First-principles data

When the gas-phase reaction e + MoOF → MoO + F⁺ + 2e is calculated with PBE0-D3(BJ)//ωB97X-D3(BJ) (remark: not checked against measurements), the 0 K thermochemical threshold energy is 23.28 eV. When the gas-phase ion-pair formation e⁻ + YHEt2 → YEt2⁺ + H⁻ + e⁻ is calculated with ωB97M-V//ωB97X-D3(BJ) (remark: not checked against measurements), the 0 K thermochemical threshold energy is 7.53 eV. We ran CCSD(T)//ωB97X-D3(BJ) on the dissociative attachment of a free electron to TiOI (gas phase, products TiO⁻ and I) (remark: not checked against measurements; some of this molecule's thresholds have a large triples correction) and found that its 0 K thermochemical threshold energy is 1.95 eV. When the gas-phase EI fragmentation pathway W(C₂H₄)(CO)₄ + e⁻ → [W(C₂H₄)(CO)₃]⁺ + CO + 2e⁻ is calculated with ωB97M-V//ωB97X-D3(BJ) (remark: not checked against measurements; far from the other functionals), the 0 K thermochemical threshold energy is 9.21 eV. When the gas-phase dissociative electron attachment e⁻ + AlMe(OtBu) → Al(OtBu) + CH3⁻ is calculated with CCSD(T)//ωB97X-D3(BJ) (remark: not checked against measurements), the 0 K thermochemical threshold energy is 1.27 eV. When fragmentation of a free TaO molecule into Ta⁺ + O⁻ by inelastic electron scattering is calculated with ωB97M-V//ωB97X-D3(BJ) (remark: not checked against measurements; an atom's spin-orbit lowering may be too small), the 0 K thermochemical threshold energy is 13.92 eV. We ran r2SCAN-D4//ωB97X-D3(BJ) on the gas-phase dissociative ionization e⁻ + TaCl4(OtBu) → TaCl4 + OtBu⁺ (rearranged) + 2 e⁻ (remark: not checked against measurements) and found that its 0 K thermochemical threshold energy is 10.16 eV. We ran r2SCAN-D4//ωB97X-D3(BJ) on the gas-phase dissociative electron attachment e⁻ + SnCl3(dmae) → SnCl2(dmae) + Cl⁻ (dmae: 2-dimethylaminoethoxo) (remark: not checked against measurements) and found that its 0 K thermochemical threshold energy is -0.03 eV. When the gas-phase ion-pair formation e⁻ + YCl3(NCMe) → YCl3⁻ + MeCN⁺ + e⁻ (NCMe: acetonitrile) is calculated with r2SCAN-D4//ωB97X-D3(BJ) (remark: not checked against measurements), the 0 K thermochemical threshold energy is 11.44 eV. When the dissociative attachment of a free electron to CH₃Br (gas phase, products CH₂Br⁻ and H) is calculated with PBE0-D3(BJ)//ωB97X-D3(BJ) (remark: not checked against measurements), the 0 K thermochemical threshold energy is 3.38 eV. When the gas-phase ion-pair formation e⁻ + WF2Cl3 → WF2Cl2⁺ + Cl⁻ + e⁻ is calculated with B2GP-PLYP-D3(BJ)//ωB97X-D3(BJ) (remark: not checked against measurements), the 0 K thermochemical threshold energy is 8.03 eV. When the CF₃CO₂⁻ + CF₃CO⁺ ion-pair channel of gas-phase (CF₃CO)₂O under electron impact (parent molecule: trifluoroacetic anhydride) is calculated with r2SCAN-D4//ωB97X-D3(BJ) (remark: not checked against measurements), the 0 K thermochemical threshold energy is 8.15 eV. When the ionizing electron–NiPr₂ collision producing CH₃CHNCH(CH₃)₂ + CH₃⁺ + 2e in the gas phase (parent molecule: diisopropylaminyl radical) is calculated with B2GP-PLYP-D3(BJ)//ωB97X-D3(BJ) (remark: not checked against measurements), the 0 K thermochemical threshold energy is 10.46 eV. When the gas-phase dissociative electron attachment e⁻ + Mo(CO)2(N2) → Mo(CO)2⁻ + N2 is calculated with CCSD(T)//ωB97X-D3(BJ) (remark: not checked against measurements; some of this molecule's thresholds have a large triples correction), the 0 K thermochemical threshold energy is -0.20 eV. We ran ωB97M-V//ωB97X-D3(BJ) on the gas-phase dissociative ionization e⁻ + HfF(NMe2) → Hf(NMe2)⁺ + F + 2 e⁻ (remark: not checked against measurements) and found that its 0 K thermochemical threshold energy is 12.71 eV. When electron-attachment-induced dissociation of gaseous GaS into Ga⁻ and a neutral sulfur atom is calculated with CCSD(T)//ωB97X-D3(BJ) (remark: not checked against measurements; an atom's spin-orbit lowering may be too small), the 0 K thermochemical threshold energy is 3.26 eV. We ran ωB97M-V//ωB97X-D3(BJ) on the gas-phase dissociative ionization e⁻ + Si(O)Me2 → Si(O)Me + CH3⁺ + 2 e⁻ (remark: not checked against measurements) and found that its 0 K thermochemical threshold energy is 13.40 eV. We ran ωB97M-V//ωB97X-D3(BJ) on the gas-phase dissociative ionization e⁻ + SiF3(OEt) → SiF3 + OEt⁺ (rearranged) + 2 e⁻ (remark: not checked against measurements) and found that its 0 K thermochemical threshold energy is 11.66 eV. We ran B2GP-PLYP-D3(BJ)//ωB97X-D3(BJ) on the gas-phase dissociative ionization e⁻ + Mo(MeCp)2 → Mo(MeCp) + MeCp⁺ + 2 e⁻ (remark: not checked against measurements; a ground state's spin is unsure) and found that its 0 K thermochemical threshold energy is 13.66 eV. When the gas-phase dissociative ionization e⁻ + SO2H2 → S(O)H2 + O⁺ + 2 e⁻ is calculated with B2GP-PLYP-D3(BJ)//ωB97X-D3(BJ) (remark: not checked against measurements), the 0 K thermochemical threshold energy is 17.94 eV. When the gas-phase dissociative ionization e⁻ + EtSH → CH2CH2SH + H⁺ + 2 e⁻ (parent molecule: ethanethiol) is calculated with ωB97M-V//ωB97X-D3(BJ) (remark: not checked against measurements), the 0 K thermochemical threshold energy is 17.71 eV. When the dissociative attachment of a free electron to AlF₃ (gas phase, products AlF₂⁻ and F) is calculated with ωB97M-V//ωB97X-D3(BJ) (remark: not checked against measurements), the 0 K thermochemical threshold energy is 4.56 eV. We ran B2GP-PLYP-D3(BJ)//ωB97X-D3(BJ) on the gas-phase dissociative electron attachment e⁻ + ZnCl2(PMe3) → ZnCl(PMe3)⁻ (as loosely held pieces) + Cl (remark: not checked against measurements) and found that its 0 K thermochemical threshold energy is 3.04 eV. We ran B2GP-PLYP-D3(BJ)//ωB97X-D3(BJ) on the formation of rearranged Zn(O₂CH)⁻ and neutral O₂CH by DEA to gaseous Zn(O₂CH)₂ (remark: not checked against measurements) and found that its 0 K thermochemical threshold energy is 2.67 eV. When the gas-phase EI fragmentation pathway TaO(OH)₂ + e⁻ → [TaO(OH)]⁺ + OH + 2e⁻ is calculated with r2SCAN-D4//ωB97X-D3(BJ) (remark: not checked against measurements), the 0 K thermochemical threshold energy is 13.05 eV. We ran CCSD(T)//ωB97X-D3(BJ) on dissociative electron capture by gaseous SiH₂ to give SiH + H⁻ (remark: not checked against measurements) and found that its 0 K thermochemical threshold energy is 2.52 eV. We ran ωB97M-V//ωB97X-D3(BJ) on the cleavage of gaseous (InH₃)2 into the monomer anion InH₃⁻ and a neutral InH₃ monomer upon electron capture (remark: not checked against measurements) and found that its 0 K thermochemical threshold energy is 0.38 eV. We ran CCSD(T)//ωB97X-D3(BJ) on electron-impact ion-pair formation from gas-phase CBr₂I giving CBr₂⁺ and I⁻ (remark: not checked against measurements) and found that its 0 K thermochemical threshold energy is 7.54 eV. We ran r2SCAN-D4//ωB97X-D3(BJ) on the gas-phase dissociative ionization e⁻ + ZnMe(OPh) → ZnMe⁺ + OPh + 2 e⁻ (remark: not checked against measurements) and found that its 0 K thermochemical threshold energy is 10.48 eV. When the gas-phase dissociative ionization e⁻ + MoF2Cl2 → MoF2Cl + Cl⁺ + 2 e⁻ is calculated with B2GP-PLYP-D3(BJ)//ωB97X-D3(BJ) (remark: not checked against measurements), the 0 K thermochemical threshold energy is 16.25 eV. When the gas-phase dissociative ionization e⁻ + Ru(C6H6)(cod) → Ru(cod) + C6H6⁺ + 2 e⁻ (cod: 1,5-cyclooctadiene) is calculated with B2GP-PLYP-D3(BJ)//ωB97X-D3(BJ) (remark: not checked against measurements), the 0 K thermochemical threshold energy is 11.98 eV. When the gas-phase dissociative ionization e⁻ + FeCp(SiH3)(CO)2 → Fe(SiH3)(CO)2⁺ + Cp + 2 e⁻ is calculated with PBE0-D3(BJ)//ωB97X-D3(BJ) (remark: not checked against measurements; the double hybrid and the other functionals disagree), the 0 K thermochemical threshold energy is 11.23 eV.